Calculated properties

* ordered In₀.₅Ga₀.₅Sb (space group Pmm2, No. 25): hybrid DFT (HSE06) density of states N(E) averaged over approximately EF ± 0.2 eV 0.337 states/eV per atom